crystal	space group	lab value	theory	calculated band gap [eV]
Sc2ZrIn	P4/mmm	-	HSE12s	0.00
tetragonal MgSe (magnesium selenide)	I4̄m2	MgSe (zinc blende, F-43m): band gap 4.05 eV (300 K)	HSE06	3.61